Simulation summary

Within DD-r²SCAN, the P–Sn complex (PSi–SnSi) in alpha-quartz SiO₂ (space group P3₂21, trigonal) (overall spin moment 1 μB when the defect charge is 0, 0 μB when it is -1, metastable arrangement when it is 0) (remark: such values missed their lab check) is found to have a photon energy of vertical emission on electron capture at charge 0, if radiative of 1.72 eV, a vertical excitation energy from the defect level to the CBM, initial charge state -1 of 5.46 eV, a vertical emission energy for radiative capture of a hole by the defect in charge state -1 of 5.12 eV and a vertical photoionisation energy for hole release from charge state 0 of 8.86 eV.

a layer of atomic F on the N-terminated ε-TaN(10-11) surface (θ_F = 9.5 atoms/nm²) was studied in r²SCAN+rVV10 on rescaled rev-vdW-DF2 geometries (remark: the same calculation in rev-vdW-DF2 missed its lab check on pure metals), where its average adsorption energy per F atom relative to HF(g) − ½ H₂(g), negative if exothermic equals -2.07 eV.